Simulation summary

Ir(111)-(2×2)-O (θ = 1/4, fcc sites), C atom (bonded to O and 3 C) of intact adsorbed tBuOH, adsorbate coverage of 0.98 per nm²
functional: r2SCAN+rVV10
C–O bond length: 1.48 Å
d_min(C–C): 1.51 Å
longest C-C bond distance: 1.52 Å
vertical distance above the highest heavy atom of the adsorbate-free surface: 2.3 Å

pristine Cu(111), C atom (in C5O5W; bonded to O and W; one of 3 alike) of the adsorbed product of the step W(CO)6 → W(CO)5* + CO*, adsorbate coverage of 1.14 per nm²
functional: r2SCAN+rVV10
remark: the product may have lower forms
C–O bond length: 1.15 Å
C–W bond length: 2.05 Å
vertical distance above the highest heavy atom of the adsorbate-free surface: 2.5 Å

bare TiN(100), C atom (bonded to O and Co, and to Ti of the surface; one of 2 alike) of intact adsorbed CoCp(CO)2, coverage 0.86 per nm²
functional: r2SCAN+rVV10
remark: partly dissociated, with a bond stretched by over 18%
C–O bond length: 1.16 Å
C–Co bond length: 1.74 Å
carbon–titanium bond distance to the surface: 2.63 Å
vertical distance above the highest heavy atom of the adsorbate-free surface: 2.5 Å

monoclinic HfO2 (space group P21/c), C on O's site next to La on Hf's site, charge 0, at a 4-fold site of O, C1 symmetry
functional: PBEsol at r2SCAN's lattice
d(C–O) at the defect: 1.407 Å